DFT results

Fe3Al (space group P63/mmc) by DFT-r2SCAN -> resistivity times mean free path along worst axis 18.0 ×10⁻¹⁶ Ω m², spin polarisation of current 72 %
orthorhombic CaLa₂Bi₃ (space group Immm, No. 71) by r2SCAN+rVV10 -> interband ε2 (0.5 eV) 25, interband ε2 (0.75 eV) 19, interband ε2 (1 eV) 12, interband ε2 (1.25 eV) 9.9, interband ε2 (1.5 eV) 8.3, interband ε2 (2 eV) 7.3
Ce4OS4Cl2 (space group Cmc21) by DFT-r2SCAN -> magnetisation 0.18 T
tetragonal Co₂PdGa₃ (space group P4/mmm, No. 123) by DFT-r2SCAN -> log moment slope with log volume 1.83, hydrostatic bulk modulus 172 GPa